Calculated properties

rev-vdW-DF2 predicts that MoO₂I₂ on O-precovered Mo(110) (10.7 O/nm²) (periodic surface cell of 1.12 square nanometres) (remark: the layer rearranges into a higher form than its reference, and a lower one may exist; it may split as it lands; the layer has a lower arrangement that the search missed) has a shortest Mo(adsorbate)–Mo(surface) bond length of 2.55 Å, a nearest surface Mo distance from adsorbate I of 2.84 Å, a nearest surface Mo distance from adsorbate O of 2.06 Å, a length of the longest Mo-I bond within the adsorbed species of 2.95 Å and a length of the longest Mo-O bond within the adsorbed species of 2.12 Å.

LC-ωPBE-D3(BJ)/SMD//B3LYP-D4 gives the aqueous cleavage of the Si-N bond of SiH(NH2)2-NHSiH3 (a cluster model of hydrogen-rich nitride or polysilazane) by OH⁻ (3 further explicit waters, etchant at 1 mol/L, an alternative to the lowest path found, associative path) (remark: this method missed its lab check; ωB97M-V's Si-N barriers are far below those from measured etch rates) a Gibbs free energy of activation ΔG‡ at 25 °C for the greatest climb from the reactants or any previously reached minimum of 60.1 kJ mol⁻¹.

PBEsol ΔSCF on r2SCAN+rVV10 geometries gives an O atom (in C5CrO5; bonded to C; one of 4 alike) of reacted Cr(CO)6 (split into C5CrO5 (on Al and Ni) and CO (on Ni)) on pristine NiAl (110) facet (1.08 nm⁻² coverage) (remark: not checked against measurements; other products may be lower) an O 1s binding energy shift relative to O bonded to C in gas-phase Cr(CO)₆ (work function of the adsorbate-free surface added) of -3.13 eV.

r2SCAN ΔSCF on r2SCAN+rVV10 geometries gives a Ga atom (bonded to 3 C, and to O of the surface) of intact adsorbed GaMe3 on OH-terminated amorphous InGaZnO₄ (6.9 OH nm⁻²) (0.86 nm⁻² coverage) (remark: not checked against measurements; one small patch, and a learned potential made the glass; the surface is metastable, as it has a lower form; at best metastable, as a reacted form is lower) a Ga 2p3/2 binding energy shift relative to Ga bonded to 3 C in gas-phase trimethylgallium of -2.09 eV, an initial-state part of the Ga 2p3/2 shift (relative to Ga bonded to 3 C in gaseous GaMe3) of -1.07 eV and a final-state (screening) part of the Ga 2p3/2 shift (relative to Ga bonded to 3 C in gaseous GaMe3) of -1.02 eV.

LAK + Boltzmann transport with a constant mean free path predicts that Th3P4-type La₃Se₄ (structure optimized with r2SCAN) (remark: the same calculation in r2SCAN missed its lab check; without dispersion, so weakly bound layers or chains may lie too far apart) has an ordinary low-field Hall coefficient R_H at 295 K (negative for electrons) of -9.96 ×10⁻¹⁰ m³/C.

BEEF-vdW on rescaled rev-vdW-DF2 geometries predicts that outward diffusion of N at the ferromagnetic Co(0001) surface (2.1 N atoms/nm², from its most stable site 2.15 to 4.3 Å deep to that up to 2.15 Å deep) has an overall activation barrier E_a (not ZPE-corrected) of 1.43 eV.

transition-state theory on ωB97M-V//r2SCAN+rVV10 gives methoxo(methyl)bis(methylcyclopentadienyl)hafnium adsorbed on amorphous Al2O3 with 7.2 OH per nm² (2.22 nm² cell) (remark: not checked against measurements; includes a rearrangement of the surface; one patch of a glass that a learned potential made; the slab has a lower form) an Arrhenius desorption activation energy of the intact molecule at 250 °C of 1.44 eV, a log10 of the rate coefficient for molecular desorption in s⁻¹ at 150 °C of 5.5, a log10 of the rate coefficient for molecular desorption in s⁻¹ at 250 °C of 8.8, a log10 of the rate coefficient for molecular desorption in s⁻¹ at 350 °C of 11.0 and a log10 of the rate coefficient for molecular desorption in s⁻¹ at 450 °C of 12.6.

r2SCAN+rVV10//rev-vdW-DF2 gives the reaction AlH(CH3)I* → AlH(CH3)* + I* on Al-terminated γ-TiAl(110) (remark: this method puts whole depositions too far uphill; the slab's lower magnetic state isn't used) an energy of reaction with all species adsorbed separately of 0.05 eV.